trigonal plutonium trihydride in P-3m1 by DFT-HSE06 (remark: doubtful) -> average DOS within approximately ±0.4 eV of the Fermi level 0.004 states/eV per atom, highest spin magnetic moment among all atomic sites 4.167 μ_B
monoclinic Sn2Ge3C in Cm, neutral C self-interstitial, 30-atom cell by r2SCAN+rVV10 -> average DOS within approximately ±0.4 eV of the Fermi level 0.153 states/eV per atom
triclinic La6Sb2AsTe3 in P-1 by DFT-HSE06 -> average DOS within approximately ±0.4 eV of the Fermi level 0.348 states/eV per atom
tetragonal CuPt2Y in P4/mmm by optB88-vdW -> average DOS within approximately ±0.4 eV of the Fermi level 0.170 states/eV per atom
MnFe3Ni8 in F222 by DFT-PBEsol -> average DOS within approximately ±0.4 eV of the Fermi level 1.069 states/eV per atom, spin polarization P close to the Fermi level -30.44 %, highest spin magnetic moment among all atomic sites 2.825 μ_B
hexagonal GaFeZr in P-62m by DFT (LDA) -> average DOS within approximately ±0.4 eV of the Fermi level 0.959 states/eV per atom
hexagonal Bi2RhZr6 in P-62m by DFT (LDA) -> average DOS within approximately ±0.4 eV of the Fermi level 0.888 states/eV per atom
orthorhombic AlCu5Ni6 in Immm, Ag incorporated on the Cu sublattice (site 3 of 3), 1 in 15 by DFT-PBEsol -> average DOS within approximately ±0.4 eV of the Fermi level 1.124 states/eV per atom
B1 scandium monosulfide, Co incorporated on the Sc sublattice, 1 in 16 by optB88-vdW -> average DOS within approximately ±0.4 eV of the Fermi level 0.529 states/eV per atom
orthorhombic TlLi2 in Cmcm, Cd incorporated on the Tl sublattice, 1 in 12 by HSEsol -> average DOS within approximately ±0.4 eV of the Fermi level 0.254 states/eV per atom
orthorhombic Nb11ScHf4C16 in Immm by DFT-r2SCAN -> average DOS within approximately ±0.4 eV of the Fermi level 0.301 states/eV per atom
tetragonal InIr2Sr2Si in P4mm, Ba incorporated on the Sr sublattice (9-fold site), 1 in 8 by DFT-PBEsol -> average DOS within approximately ±0.4 eV of the Fermi level 0.470 states/eV per atom
Ca2Zn3Al in Cm by DFT-r2SCAN -> average DOS within approximately ±0.4 eV of the Fermi level 0.442 states/eV per atom
rhombohedral V2Nb2C3 in R3m, N incorporated on the C sublattice (site 1 of 3), 1 in 12 by DFT-PBEsol -> average DOS within approximately ±0.4 eV of the Fermi level 0.563 states/eV per atom
tetragonal CuPt6Hf in P4/mmm, Mn incorporated on the Cu sublattice, 1 in 4 by HSE03 -> average DOS within approximately ±0.4 eV of the Fermi level 0.625 states/eV per atom, spin polarization P close to the Fermi level 1.65 %, highest spin magnetic moment among all atomic sites 4.425 μ_B
Ru3NiAl6 in Amm2, neutral Al vacancy (site 1 of 6), 30-atom cell by DFT-PBEsol (remark: doubtful: the average over energy may be far from the value at the Fermi level itself, and can even change the other way) -> average DOS within approximately ±0.4 eV of the Fermi level 0.373 states/eV per atom